Calculated properties

MoOBr$_{3}$ on Si-terminated tetragonal MoSi$_{2}$(112) by rev-vdW-DF2 (remark: this method missed its lab check; some starts fell apart, so it may be short-lived) → adsorption energy, with more negative values meaning stronger binding -3.69 eV, reaction energy to form it from solid molybdenum and gaseous HBr, H$_{2}$O and H$_{2}$ -4.38 eV
amorphous indium gallium zinc oxide with an atomic ratio of In:Ga:Zn = 4:2:3, Ga atom (bonded to 5 O; 3.81 Å from the defect) at an O vacancy holding two H (charge 0; as two H on metals; the missing O was bonded to 4 In; nearest metals In at 2.1 Å, In at 2.2 Å, In at 2.6 Å, In at 2.6 Å and In at 3.3 Å) by r²SCAN (remark: such values missed their lab check; a learned potential made the glass) → nuclear quadrupole coupling constant C_Q of ⁷¹Ga -20.1 MHz, EFG asymmetry parameter η 0.49
seventh intermediate in the aqueous cleavage of the Si-O bond of Si(NH2)2(OH)-OSiH3 (a cluster model of silicon oxynitride) by water (helped by H3PO4), 3 further explicit waters, etchant at 1 mol/L, associative path; at this point: adduct by B3LYP-D4/C-PCM → Si(central)–O(leaving) bond length 1.798 angstrom
dissociative electron ionisation of an isolated FeCl molecule (products: Fe, Cl⁺, 2 e⁻) by PBE0-D3(BJ)//ωB97X-D3(BJ) (remark: not checked against measurements; a ground state's spin is unsure) → thermochemical reaction threshold ΔE(0 K) 16.66 eV